Calculated properties

| Compound | System | Theory | Remark | Transition level above valence band of amorphous Si3N4 (0/-2) [eV] |
|---|---|---|---|---|
| Ge_Si near the SiO2/Si3N4 interface | mixed N/O coordination (1 N, 3 O), 0.9 Å inside a-SiO2 from interface 2 | r2SCAN | one site in one model; the same calculation in HSE06 missed its lab check | 2.49 |